First-principles data

With BEEF-vdW, we obtain for tetragonal NiWV₂ (space group P4/mmm) a calculated band gap of 0.00 eV.

Calculations on a (010)-oriented surface of monoclinic Sc₆SiSe₅ (space group C2/m) (thickness t = 5.7 Å) with HSE06 yield a workfunction of 2.88 eV.